* amorphous 1:1:2 indium-gallium-zinc oxide, Zn atom (bonded to 4 O; 3.77 Å from the defect) at interstitial H (charge +1; as a hydroxyl; nearest metals Zn at 2.4 Å, Zn at 2.6 Å, Zn at 2.9 Å, In at 2.9 Å and In at 3.4 Å): r²SCAN (remark: not checked against measurements; a learned potential made the glass; without the cell's charged background, about 0.2 eV higher per unit of positive charge; with the core hole its sign may differ) initial-state Zn 1s binding-energy shift (relative to its element's mean in the defect-free film) -0.32 eV, initial-state Zn 1s binding-energy shift (relative to the same atom without the defect) 0.08 eV
* one Li atom adsorbed on 2% biaxially tensile-strained free-standing pristine monolayer 1H-MoS$_{2}$: RPBE on r2SCAN+rVV10 geometries (remark: not checked against measurements; the saddle is unconfirmed; assumes that the spin changes freely) barrier to pass through the sheet from where it lands 3.92 eV
* the reaction CH3CH(CH3)NC(CH3)(O)NCH(CH3)CH3* → iPr-amd* + O* on Co(0001), iPr-amd: N,N'-diisopropylacetamidinate: harmonic transition-state theory on rev-vdW-DF2 (remark: this method missed its lab check on barriers) log10 of the forward rate constant in s⁻¹ (200 °C) 11.9, log10 of the forward rate constant in s⁻¹ (300 °C) 12.2, log10 of the forward rate constant in s⁻¹ (400 °C) 12.4, log10 of the backward rate constant in s⁻¹ (300 °C, per site at unit coverages) -1.3
* bare (100) face of TiN, MoO2Cl2 adsorbed on a full inhibitor layer of pyridine (bound by pyridine → C5H4N* + ½ H2; 4.5 per nm²), 1.78 nm² surface unit cell: rev-vdW-DF2//r2SCAN+rVV10 (remark: not checked against measurements; the adsorbed precursor is ionized, so this holds only at about one per cell) molecular adsorption energy (negative if bound) -0.92 eV
* monoclinic HfO2 (space group P21/c), As on Hf's site, charge +1, atom: Hf with 7 O at 2.03 to 2.28 Å, 3.8 Å from the defect: PBEsol ΔSCF on r2SCAN geometries (remark: such values missed their lab check, which had only other elements; the frozen core may make Hf's shifts 10 to 20% too large) core-level Hf 4f binding-energy shift (relative to the perfect crystal) 0.46 eV
* the aqueous equilibrium [Y(H2O)8]³⁺ + C6H5O7³⁻ ⇌ [Y(C6H5O7)(H2O)5] + 3 H2O, ligand, in any protonation state: citrate: LC-ωPBE-D3(BJ)/SMD//B3LYP-D4 with no outer waters (remark: the same calculation in ωB97M-V/SMD missed its lab check; the method's mean absolute error on like measurements is 8.8 log units) log10 of the binding constant at 25 °C 24.0
* non-crystalline SiC hydrogenated to 42 at.% H (cell formula Si$_{40}$C$_{44}$H$_{60}$), one N2 molecule, at the migration bottleneck of one model cell, inside a ring containing 12 Si and 12 C, centre 1.37 Å from the nearest atom of the guest-free glass, minimum guest–host distance 2.19 Å (N–H): rev-vdW-DF2 on r2SCAN+rVV10 geometries (remark: not checked against measurements; the glass is a bond-switching model) barrier to permeation (highest point of the easiest path through the glass, relative to the free gas) 2.24 eV, barrier to diffusion (highest point of the easiest path through the glass, relative to the lowest site) 1.84 eV
* *CH$_{3}$CHCH$_{2}$ → *CH$_{2}$CHCH$_{2}$ + *H on NiSi$_{2}$(111) (Si-terminated): rev-vdW-DF2 C-H distance in the transition state (breaking bond) 1.38 Å, magnitude of the transition state's imaginary frequency (rigid slab) 789 cm-1, net Bader charge on the adsorbate in the transition state -0.55 e, zero-point correction to the forward barrier -0.17 eV